With HSE, we obtain for Sn replacing As (Sn_{As}) in GaAs (charge 0, spin 1/2, about C1 symmetry, nucleus: As with 4 Ga at 2.45 to 2.48 Å, 3.98 Å from the atom with the most spin) (remark: probably depends on the cell's size; sensitive to the k-mesh; the isotropic part lacks core polarization; in a test radical the isotropic part was over 25% off the all-electron value) a principal ⁷⁵As hyperfine value (smallest in size) of -0.46 MHz, a principal ⁷⁵As hyperfine value (middle in size) of 0.69 MHz and a principal ⁷⁵As hyperfine value (largest in size) of 61.8 MHz.